DFT results

PBE+D3(BJ) gives SiSn (P-6m2) (-0.8% biaxial strain in the (0001) plane) an elastic strain energy of 1.593 meV per atom and an average in-plane normal stress (+ tensile, − compressive) of -1.188 GPa.